Calculated properties

a CuInP2S6-type monolayer of CuInP2S6, at +2% biaxial strain, in a form with no polar shift, on the polar form's lattice / DFT-PBEsol (remark: not checked against measurements) / energy difference ΔE vs. the polar structure: 286.59 meV per 10-atom cell